Q: What does r2SCAN+rVV10 give for KAg₃TiS₄ (P4̄3m, No. 215)?
A: The energy of formation is -0.84 eV per atom.

Q: What does r2SCAN+U give for chromium(II) oxide (Pm3̄m, No. 221)?
A: The energy of formation is -1.61 eV per atom.

Task: estimate the DFT (r2SCAN) result for Na4P2O7 (Cm).
Answer: energy of formation -2.35 eV per atom
When Na4P2O7 (P212121) is measured, the formation enthalpy is -760.8 kcal/mol (298 K).

Q: What does r2SCAN+rVV10 give for Ge₃O₄F₄ (P2₁/c, No. 14)?
A: The energy of formation is -2.20 eV per atom.

Task: estimate the r2SCAN+U result for Li₃Ti₂O₅ (Cm, No. 8).
Answer: energy of formation -2.87 eV per atom

Task: estimate the DFT (r2SCAN) result for Co₂AlSi₂ (Cmcm, No. 63).
Answer: energy of formation -0.42 eV per atom

Q: What does r2SCAN+U give for Ba3CoO5 (I4/mcm)?
A: The energy of formation is -2.40 eV per atom.

Task: estimate the DFT-PBE result for CsBrF6 (P63mc).
Answer: energy of formation -1.50 eV per atom

Q: What does r2SCAN+U give for Ba₂MnO₄F₂·H₂O (P4̄2₁m, No. 113)?
A: The energy of formation is -2.31 eV per atom.

Task: estimate the r2SCAN+U result for Ga₃MoO₆ (R3̄, No. 148).
Answer: energy of formation -2.09 eV per atom

Task: estimate the r2SCANh result for NaYCl4 (I41/a).
Answer: energy of formation -2.43 eV per atom

Q: What does DFT-PBEsol give for cupric oxide (P4₂/mmc, No. 131)?
A: The energy of formation is -0.61 eV per atom.
In the lab, CuO (C2/c) shows a formation enthalpy of -157 kJ/mol (298 K).